{"compound": "ZrSBr", "space_group": "Pmmn", "method": "rev-vdW-DF2", "cell volume per atom [Å^3/atom]": 24.1}
{"compound": "Be2SnGeP4", "space_group": "I-4", "method": "DFT-r2SCAN", "ρ_calc [g/cm^3]": 3.70, "E_compound − E_competing phases [meV/atom]": 15, "crystal binding energy relative to isolated atoms [eV atom⁻¹]": 3.84}
{"compound": "Mg2VO3", "space_group": "I4/mmm", "system": "temperature: 300", "method": "Boltzmann equation in r2SCAN+U", "remark": "without scattering by spins", "average κ_lat (r2SCAN+U, 300 K) [W/(m·K)]": 34.6, "lattice thermal conductivity along the least conductive direction at room temperature (BTE, r2SCAN+U) [W/(m·K)]": 23.08, "ratio of maximum to minimum directional lattice thermal conductivity at room temperature from the Boltzmann transport equation with r2SCAN+U": 1.75}
{"compound": "monoclinic La₂SiO₅", "system": "gap: own, wavelength: 589, thickness: 500", "method": "r2SCAN with independent particles and r2SCAN0's gap, at long wavelengths", "static refractive index in the independent-particle approximation": 1.802, "independent-particle birefringence Δn in the long-wavelength limit": 0.026, "lab value": "refractive index = 1.855 (at 589 nm, middle principal value)"}
{"compound": "Ti2Zn3Al3", "space_group": "Pmmm", "method": "linear response in r2SCAN", "electron-phonon interaction constant λ": 0.17}
{"compound": "HgCu₂SiSe₂S₂", "space_group": "C2", "method": "AMSET without the carriers' screening of phonons (r2SCAN's bands fitted to HSE06's, with spin-orbit coupling)", "AMSET-calculated electron mobility μ_e at 600 K [cm² V⁻¹ s⁻¹]": 109, "(S²σ)_max (n-type, T = 600 K, AMSET) [μW/(cm K²)]": 5.0, "S (AMSET, n_e = 10¹⁹ cm⁻³, T = 600 K) [μV K⁻¹]": -183, "peak n-type ZT at 600 K with an assumed lattice thermal conductivity": 0.25, "AMSET-calculated n-type mobility at 600 K along the axis with the second-highest mobility [cm² V⁻¹ s⁻¹]": 119, "Fröhlich scattering rate for electrons in the pristine material at 600 K [per ps]": 78.0}
{"compound": "zinc beryllium telluride Zn₃BeTe₄", "space_group": "P4̄3m", "method": "r2SCAN0", "static dielectric constant κ": 9.2}
{"compound": "iron cobalt boride FeCo₂B", "space_group": "Pnma", "method": "r2SCAN, from the optical spectrum", "free-carrier plasma frequency ω_p [eV]": 3.34}
{"compound": "Cs₂O₂Br", "space_group": "C2/m", "method": "rev-vdW-DF2", "ρ_calc [g/cm^3]": 3.79, "E_compound − E_competing phases [meV/atom]": 36}
{"compound": "Zn₂GeSiN₄", "space_group": "P2₁", "method": "DFT-HSE06", "magnetic moment per atom [μB per atom]": 0.00}
{"compound": "HfSiTe", "space_group": "P4/nmm", "method": "r2SCAN+rVV10", "current spin polarisation (positive for majority spin) [%]": 0.00, "rms Fermi velocity [10⁵ m/s]": 7.64, "minimum plasma frequency over all directions [eV]": 1.25, "resistivity–MFP product [10⁻¹⁶ Ω m²]": 29.4, "resistivity times electron mean free path along the axis where the product is smallest [10⁻¹⁶ Ω m²]": 20.9, "ρ_0λ along the worst transport axis [10⁻¹⁶ Ω m²]": 159.2}
{"compound": "CdAg₂GeTe₂Se₂", "space_group": "C2", "method": "r2SCAN+rVV10", "shear modulus [GPa]": 13, "modulus of elasticity [GPa]": 36}